Computed values

With DD-RSH-CAM, we obtain for N replacing Se in ordered GeSe0.25S0.75 [P-1, #2] (atomically ordered alloy) (remark: this charge state isn't settled) a nearest-neighbour N–Ge distance, charge state +1 of 1.88 Å, a N off-site displacement, q = +1 of 0.74 Å, a nearest-neighbour N–Ge distance, charge state -1 of 1.91 Å and a N off-site displacement, q = -1 of 0.51 Å.